Simulation summary

| Crystal | Space group | System | Theory | Remark | ΔE_sub [eV] |
|---|---|---|---|---|---|
| Al2Ag6La | P4/mmm | Sn substitutional on Al (SnAl), 1 out of 8 | r²SCAN+SOC | doubtful: it includes the strain energy of another functional's geometry | -0.21 |